We ran DD-PBE0 on N on O's site in amorphous In-Ga-Zn oxide (In:Ga:Zn = 3:2:1) (at an O site originally bonded to Ga at 1.89 Å, Zn at 1.94 Å, In at 2.18 Å, In at 2.49 Å, Fermi level at the conduction band minimum, against ½N2 and ½O2) (remark: a learned potential made the glass; not checked against measurements, and a related check on crystals missed; one site in one model) and found that its charged-state formation energy (q = +1) is 6.14 eV and its charged-state formation energy (q = -1) is 3.49 eV. When the aqueous-phase hydrolysis of the Ga-N linkage by water in the Ga(OH)2(H2O)-NHGa(OH)2(H2O) cluster representing GaN (neat H₂O, hydrolytic route, 3 added explicit H₂O) is calculated with B3LYP-D4/C-PCM (remark: this method missed its lab check; the metal has fewer neighbors than in many solids, so may react far more easily than its film; the metal may hold too few waters; ωB97M-V's barriers on metals are below measured ones; forms with a further bridge, which can be much lower, were left out), the ΔG(lower → upper point) at T = 25 °C using the barrier-determining pair from ωB97M-V is 72.7 kJ mol⁻¹.